Neutral zinc on the copper site in ZnCuScMg (F-43m, #216) (supercell size: 32 atoms) was studied in DFT-HSE06, where its average DOS within approximately ±0.4 eV of the Fermi level equals 0.378 states/eV per atom.
Within DFT-r2SCAN, Li<sub>2</sub>HCl(11-20) surface (R-3m, #166) (t<sub>film</sub> = 5.0 Å) is found to have a VBM depth below vacuum of 5.3 eV.
Within DFT-r2SCAN, a neutral barium vacancy defect (3-fold site) in HgBa<sub>2</sub>AsSb (P-1, #2) (vs. pure elements, 30 atoms/cell) is found to have an energy of formation of 4.8 eV.
Within DFT-HSE06, Cu<sub>6</sub>Au<sub>5</sub>Ni(010) surface (Cmmm, #65) (t<sub>film</sub> = 11.7 Å) (remark: doubtful) is found to have an average DOS within approximately ±0.2 eV of the Fermi level of 0.178 states/eV per atom.
Within SG4, iron at the cobalt position (next to 4 Ge and 4 Si) in ordered CoNiGe<sub>1.5</sub>Si<sub>2.5</sub> (Cm, #8) (Fe doping level: 25%) is found to have an average DOS within approximately ±0.4 eV of the Fermi level of 0.302 states/eV per atom.
Cr<sub>8</sub>V (I4/mmm, #139) was studied in DFT-r2SCAN (remark: doubtful: the reference from which the result counts may be unsound), where its heat of formation equals 0.2 eV per atom.
Within DFT-PBEsol, CuLaO<sub>3</sub>(010) surface (Pbcm, #57) (t<sub>film</sub> = 19.0 Å) is found to have a VBM depth below vacuum of 4.7 eV.
Magnesium at the gold position in AuLaO<sub>3</sub> (P2<sub>1</sub>/m, #11) (1-in-6 replacement) was studied in DFT-r2SCAN, where its lattice constant a equals 3.924 Å, its b-axis length equals 6.575 Å, its c equals 6.254 Å, its mean distance between the dopant and its 4 nearest neighbours equals 2.010 Å and its volume change per atom equals -0.691 %.